Calculated properties

With r2SCAN, we obtain for the (11-20) surface of FrRuF6 (R-3m) (8.1 Å film) a largest single-site spin moment (m_max) of 1.825 μB.